According to HISS, chalcopyrite CuGaSe2 has a theoretical minimum direct energy gap of 1.966 eV. As measured, it has a band gap of 1.69 eV (single crystal).
At the B1WC level, CoPS in Pmn21 shows a theoretical minimum direct energy gap of 1.876 eV.
At the hybrid DFT (HSE06) level, MgAl4As4Se in R3m (at the lattice parameters of CdAl4As4Se) shows a theoretical minimum direct energy gap of 2.379 eV.
At the hybrid DFT (HSE06) level, Na2MnSnSe4 in I-4 (remark: doubtful: it relaxed to a cell whose proportions differ from the given one's by over 8%) shows a magnetic moment of 0.00 μB per atom.
According to PBE0, ordered NaAgBr1.5I0.5 in P4/mmm has a G_VRH of 10.71 GPa, a Young's modulus (Voigt–Reuss–Hill average) of 28.39 GPa, a Γ-point frequency of the computational cell's topmost phonon branch of 187.5 cm⁻¹, a Poisson's ratio νH in the Hill approximation of 0.325, a speed of sound (longitudinal, polycrystalline) of 2.931 km s⁻¹ and a polycrystalline transverse sound velocity of 1.493 km s⁻¹.
At the DFT (r2SCAN) level, Rb2MnI4 in I4/mmm shows a volume of 43.4 Å3/atom.
According to AM05, Ga3AlN2P2 in Cm (+0.75% uniaxial strain along [010]) has a theoretical Eg of 0.20 eV.
According to SevenNet-l3i5+D3(BJ) (machine-learned potential), monoclinic InNbO4 has a formation energy from the elements of -2.21 eV per atom.
At the v2-sregTM level, CaNi4O8 in R-3m (ε_[0001] = -0.5%, uniaxial) shows a theoretical Eg of 0.00 eV.
According to DFT (r2SCAN), InGaAlN3 in P3m1 (2.5 GPa) has an a-axis length of 3.247 Å, a unit-cell parameter c of 8.049 Å, a density ρ of 5.728 g/cm3, a ⟨dNN⟩ of 1.933 Å, a d_min(In–first shell) of 2.078 Å and a longest In bond length in the first coordination shell of 2.175 Å.
According to hybrid DFT (HSE06), Sr2Au3Pb in R-3m has a theoretical Eg of 0.00 eV.
At the PBEsol+DMFT level, TaFePtPd in I-4m2 (+2% biaxial strain in the (001) plane, other dimensions held) shows a theoretical Eg of 0.00 eV.
According to DFT (r2SCAN), Pt3Cu2 in R-3m has an a-axis length of 2.716 Å, a unit-cell parameter c of 32.78 Å, a density ρ of 16.94 g/cm3, a ⟨dNN⟩ of 2.633 Å, a d_min(Cu–first shell) of 2.630 Å and a longest Cu bond length in the first coordination shell of 2.716 Å.
At the HSE12 level, VFeF6 in R-3 (+2% biaxial strain in the (0001) plane) shows a maximum site-projected spin moment of 4.324 Bohr magnetons.
At the DFT (r2SCAN) level, ZnTl2Cl2 in I4/mmm shows a relative permittivity εr (electronic contribution, averaged over directions) of 4.239 and a long-wavelength index of refraction (isotropic average) of 2.059.
According to DFT (r2SCAN), Sr2Sc2O5 in P4/mmm (at the lattice parameters of Ba2Sc2O5) (remark: without LO-TO splitting) has a highest optical phonon frequency at Γ of 692 cm⁻¹.
At the hybrid DFT (HSE06) level, Rb2SnH6 in Fm-3m (at the lattice parameters of K2SnH6) shows a theoretical Eg of 2.43 eV.
According to HSE12, WSe3 in Pbcm has a hole eff. mass (directional harmonic avg.) of 0.844 mₑ.
At the DFT (PBEsol) level, Be3Zn5S5Se3 in P3m1 shows a static dielectric constant of 9.1.
According to hybrid DFT (HSE06), MoVAl6 in P4/mmm has a volume of 14.6 Å3/atom.
According to r2SCAN+rVV10, TaNi5 in F-43m (ε_[111] = -2.4%, uniaxial) has a near-Fermi-level density of states (DOS, window half-width ≈ 0.2 eV) of 0.690 states/eV per atom.
According to hybrid DFT (HSE06), LuRuZn2 in I4/mmm (remark: doubtful: it includes the strain energy of another functional's geometry) has a formation energy from the elements of -0.36 eV per atom.
According to PBEsol+DMFT, LaPdO4 in P-1 has a largest long-lived d-shell local moment in the paramagnetic state of 0.593 Bohr magnetons, a maximum instantaneous local moment of a d shell of 1.157 Bohr magnetons and a mass enhancement m*/m of 2.625.
At the PET-MAD-S 1.6 (machine-learned potential) level, Cs2PbF6 in P-3m1 shows a volume of 19.9 Å3/atom.